Calculated properties

With r2SCAN+rVV10//rev-vdW-DF2, we obtain for the reaction of adsorbed Al(N(CH3)2)3 with adsorbed CoCl2 to give adsorbed Al(N(CH3)2)3Cl and CoCl on the Al/Co-terminated (110) surface of CoAl (remark: the same calculation in rev-vdW-DF2 missed its lab check; the energy of spin polarization is rev-vdW-DF2's; may be too high, as its change with spin is borrowed; the barrier may be far too high, as the path may not begin at the reactant's lowest pose; the slab's lower magnetic state isn't used) a barrier height from the separately adsorbed reactants of 1.28 eV.

With rev-vdW-DF2//r2SCAN+rVV10, we obtain for the etch step (*O)2Si(CH3)2 + HCl(g) → (*O)2SiCl(CH3) + CH4(g) (HCl replacing CH3) on amorphous SiO2 with a surface Si-CH3 density of 4.1 nm⁻² (at the Si atom initially bonded to two O (1.64, 1.65 Å) and two C (1.84, 1.85 Å), 1.84 Å bond cleaved, 1.45 nm² surface cell) (remark: r2SCAN+rVV10 missed its lab check on barriers; may include the release of crowding strain; one patch of a glass that a learned potential made; one site of one small amorphous model) a reaction barrier measured from the adsorbed initial state of 1.76 eV, a saddle-point energy relative to the separated-reactant asymptote of 1.45 eV and a reverse barrier from the adsorbed products of 2.95 eV.

Calculations on W((CH3)3CN)(N(CH3)2) adsorbed on W(110) with rev-vdW-DF2 (remark: this method missed its lab check) yield an E_f (vs. W(s), CH4(g), NH3(g), H2(g)) of 2.32 eV.

Calculations on the reaction Si-CH3 + HBr → Si-Br + CH4 of one molecule with one Si-CH3 bond in amorphous carbon-doped silicon oxide (SiCOH) with a methyl/Si molar ratio of two thirds (represented by Si27C18O45H54) (one site picked for a low-lying TS, d(Si–C) = 1.83 Å, attacked Si bound to 3 O + 1 C, leaving C to 3 H + 1 Si, ∠Si–C–X = 110°, 110°, 113°) with r2SCAN on r2SCAN+rVV10 geometries (remark: the same calculation in r2SCAN+rVV10 missed its lab check on reaction energies; the glass is a bond-switching model) yield an overall reaction energy from the separated molecule and glass to the reacted glass and gaseous by-product (negative if exothermic) of -0.93 eV.

Calculations on the aqueous species Ru(HO2)(H2O)5³⁺ (octahedral, triplet, ligand bound by 1 O, protonated at O; ligand, in any protonation state: peroxide) with B3LYP-D4/C-PCM with no outer waters (remark: a structure keeps a stray imaginary mode; a ligand is largely a radical, so the oxidation state is only formal) yield a maximum harmonic vibrational wavenumber of 3770 cm⁻¹.

Calculations on the reaction tBuCOOH → O2CtBu* + H* (by O-H scission; tBuCOOH = pivalic acid) on bare Ru(0001) surface (lateral cell area: 1.01 nm²) with r2SCAN+rVV10 yield a Bader charge on the reacting H atom in the transition state of 0.24 e.

Calculations on the gas-phase reaction SiH3Me → SiHMe + H2 with ωB97M(2)//PBE0-D3(BJ) yield an enthalpy of reaction at 298 K of 238.6 kJ mol⁻¹.

With ωB97M-V//ωB97X-D3(BJ), we obtain for gaseous IrMe2 (name: dimethyliridium) an energy of the relaxed cation relative to the cation at the neutral geometry of -0.09 eV.

With LAK ΔSCF on r2SCAN geometries, we obtain for an O atom (neighbours Ga at 1.79 Å (which has 4 O), Ga at 1.87 Å (5 O), Zn at 1.91 Å (4 O)) in a-InGaZnO4 (low density, 5.24 g/cc) (defect-free, melt-quenched sample 3) (remark: not checked against measurements; a learned potential made the glass) a XPS chemical shift ΔEb of the O 1s level relative to its mean in the defect-free film of -0.30 eV.

Calculations on the gas-phase silylation Pt(CH3)2(cod) + SiH4 → Pt(SiH3)(CH3)(cod) + CH4 (cod: 1,5-cyclooctadiene) with transition-state theory with Eckart tunneling on ωB97M-V//ωB97X-D3(BJ) (remark: not checked against measurements) yield a log₁₀ of the rate coefficient in cm³ molecule⁻¹ s⁻¹ at 100 °C in the high-pressure limit of -24.0, a log₁₀ of the rate coefficient in cm³ molecule⁻¹ s⁻¹ at 200 °C in the high-pressure limit of -21.9, a log₁₀ of the rate coefficient in cm³ molecule⁻¹ s⁻¹ at 300 °C in the high-pressure limit of -20.5 and a log₁₀ of the rate coefficient in cm³ molecule⁻¹ s⁻¹ at 400 °C in the high-pressure limit of -19.5.

With PBEsol ΔSCF on r2SCAN+rVV10 geometries, we obtain for a surface Al atom (bonded to 3 O, and to F of the adsorbate; 0.7 Å above the adsorbate-free surface's top heavy atom) beside reacted NF3 (split into NO (with O from the slab, with no bond to the surface) and 3 × F (on Al)) on clean α-Al2O3(0001) slab (areal coverage of 0.73 per square nanometer) (remark: its lab check passed, but had no case like this; its calibration, in a metal, may not carry over; other products may be lower) an Al 2p3/2 binding energy (referenced to the vacuum level of the adsorbate-free surface, calibrated to one measured line) of 78.79 eV.

Calculations on CH3CHC(a) → CH2CHC(a) + H(a) on the Ir(211) facet with rev-vdW-DF2 yield a d(C–H) at the transition state for the bond being cleaved of 1.43 Å, an absolute value of the transition-state imaginary frequency, frozen slab of 706 cm⁻¹, a net QTAIM charge on the adsorbate in the transition state of -0.32 e and a zero-point energy correction to the forward activation energy of -0.13 eV.